## MoVP (Pnma, orthorhombic)
r2SCAN results
product of resistivity and electron mean free path along the least favourable axis: 16.4 ×10⁻¹⁶ Ω m²

## Y₄AsSe₃ (Cmmm, orthorhombic)
r2SCAN results
product of resistivity and electron mean free path along the least favourable axis: 19.3 ×10⁻¹⁶ Ω m²

## RuLa₃Ca (P1, triclinic)
r2SCAN results
product of resistivity and electron mean free path along the least favourable axis: 54.5 ×10⁻¹⁶ Ω m²

## Ta₂Te₂Se (C2/m, monoclinic)
r2SCAN+rVV10 results
product of resistivity and electron mean free path along the least favourable axis: 243 ×10⁻¹⁶ Ω m²

## Sc₅SiS₄ (I4/m, tetragonal)
r2SCAN results
product of resistivity and electron mean free path along the least favourable axis: 16.6 ×10⁻¹⁶ Ω m²

## InPtRhLa (P3̄m1, trigonal)
r2SCAN results
product of resistivity and electron mean free path along the least favourable axis: 22.4 ×10⁻¹⁶ Ω m²

## GaPtTa (P6₃/mmc, hexagonal)
r2SCAN results
product of resistivity and electron mean free path along the least favourable axis: 18.0 ×10⁻¹⁶ Ω m²

## VNiPt2 (I4/mmm)
r2SCAN results
product of resistivity and electron mean free path along the least favourable axis: 14.9 ×10⁻¹⁶ Ω m²

## BaScSb (I4/mmm)
r2SCAN+rVV10 results
product of resistivity and electron mean free path along the least favourable axis: 177 ×10⁻¹⁶ Ω m²
spin polarization of the current: 54 %

## ZnIrY₂ (Amm2, orthorhombic)
r2SCAN results
product of resistivity and electron mean free path along the least favourable axis: 27.8 ×10⁻¹⁶ Ω m²

## Mo₅Ti (Cmmm, orthorhombic)
r2SCAN results
product of resistivity and electron mean free path along the least favourable axis: 7.94 ×10⁻¹⁶ Ω m²

## Ru₅VNb₂B₂ (P4/mbm, tetragonal)
r2SCAN results
product of resistivity and electron mean free path along the least favourable axis: 79.4 ×10⁻¹⁶ Ω m²

## RhHfCa (P4/nmm, tetragonal)
r2SCAN results
product of resistivity and electron mean free path along the least favourable axis: 34.8 ×10⁻¹⁶ Ω m²

## Rh₂VCa (P4/mmm, tetragonal)
r2SCAN results
product of resistivity and electron mean free path along the least favourable axis: 20.1 ×10⁻¹⁶ Ω m²
spin polarization of the current: -34 %

## SnAu₂Sr₅ (I4/mcm, tetragonal)
r2SCAN results
product of resistivity and electron mean free path along the least favourable axis: 45.0 ×10⁻¹⁶ Ω m²
spin polarization of the current: -6 %

## Cu₃ZrSc₂ (Cmmm, orthorhombic)
r2SCAN results
product of resistivity and electron mean free path along the least favourable axis: 16.8 ×10⁻¹⁶ Ω m²

## ZnAuY (Pnma, orthorhombic)
r2SCAN results
product of resistivity and electron mean free path along the least favourable axis: 21.9 ×10⁻¹⁶ Ω m²

## AlIn₂Pd₂ (P3̄m1, trigonal)
r2SCAN results
product of resistivity and electron mean free path along the least favourable axis: 18.5 ×10⁻¹⁶ Ω m²

## Zn₂PtMg (Pmmn, orthorhombic)
r2SCAN results
product of resistivity and electron mean free path along the least favourable axis: 14.2 ×10⁻¹⁶ Ω m²

## PdMoTi₆ (I4/mmm, tetragonal)
r2SCAN results
product of resistivity and electron mean free path along the least favourable axis: 21.4 ×10⁻¹⁶ Ω m²

## Mg3ZnGa (C2/m)
r2SCAN results
product of resistivity and electron mean free path along the least favourable axis: 16.9 ×10⁻¹⁶ Ω m²

## CuLa₂Si₃ (Imm2, orthorhombic)
r2SCAN results
product of resistivity and electron mean free path along the least favourable axis: 31.6 ×10⁻¹⁶ Ω m²
spin polarization of the current: -1 %

## LaCuGe (P-6m2)
r2SCAN results
product of resistivity and electron mean free path along the least favourable axis: 41.9 ×10⁻¹⁶ Ω m²

## Sn₄Ag₂La₃ (C2/m, monoclinic)
r2SCAN results
product of resistivity and electron mean free path along the least favourable axis: 50.9 ×10⁻¹⁶ Ω m²